{"formula": "(100) tetragonal MoGeSi surface", "sg": "P4/nmm", "case": "film thickness 3.4 Å", "xc": "r²SCAN+SOC", "E_vac − E_VBM [eV]": 4.15}
{"formula": "stishovite (SiO2)", "sg": "P42/mnm", "case": "As substituting for Si, 1 in 8", "xc": "MS-PBEl", "remark": "doubtful", "total magnetic moment per cell [Bohr magnetons]": 0.499, "largest local magnetic moment (spin contribution) [Bohr magnetons]": 0.158}